Calculated properties

Crystal & System & Method & Remark & Result \\
\hline
SiH$_{3}$SiH$_{2}$SiH$_{2}$ dissociation into SiH$_{3}$SiH$_{2}$ and SiH$_{2}$ on the Si-terminated (011) surface of MnP-type RhSi (lattice axes b < a < c) & - & optB88-vdW//rev-vdW-DF2 & not checked against measurements; an adsorbate has partly split & reaction energy (each species adsorbed separately) -0.70 eV \\
non-crystalline InGaZnO$_{4}$ formed by cooling at 270 kelvin per picosecond & O atom (bonded to 1 In and 2 Ga; 2.93 Å from the defect) at interstitial H (charge -1; as H on metal; nearest metals Ga at 1.6 Å, Ga at 2.2 Å, In at 2.2 Å, Ga at 2.8 Å and Zn at 3.0 Å) & r²SCAN & not checked against measurements; a learned potential made the glass; usually not the lowest form at this charge; without the cell's charged background, about 0.2 eV higher per unit of positive charge; with the core hole its sign may differ & initial-state O 1s binding-energy shift (relative to its element's mean in the defect-free film) -0.26 eV; initial-state O 1s binding-energy shift (relative to the same atom without the defect) -0.20 eV \\
the aqueous cleavage of the Si-F bond of Si(OH)3-F by water (helped by H3PO4) & 3 further explicit waters, etchant at 1 mol/L, associative path & LC-ωPBE-D3(BJ)/SMD//B3LYP-D4 & this method missed its lab check & Gibbs energy of the reactant complex relative to the separated reactants (25 °C) 14.8 kJ/mol; Gibbs energy of the first transition state relative to the separated reactants (Si-O forms, 25 °C) 56.0 kJ/mol; Gibbs energy of the first intermediate relative to the separated reactants (adduct, 25 °C) 45.5 kJ/mol; Gibbs energy of the second intermediate relative to the separated reactants (adduct, 25 °C) 55.2 kJ/mol; Gibbs energy of the third transition state relative to the separated reactants (Si-F breaks and H transfer, 25 °C) 74.0 kJ/mol; Gibbs energy of the product complex relative to the separated reactants (25 °C) 40.5 kJ/mol \\
polar orthorhombic (Pca21) ZrO2 with Ga on 6.25% of the cation sites and compensating vacancies on 1.56% of the O sites & (001) film at 0% biaxial strain, one quasi-random Zr30Ga2O63 cell & PBEsol & not checked against measurements & lattice constant a 5.247 Å; lattice constant b 5.041 Å; lattice constant c 5.067 Å \\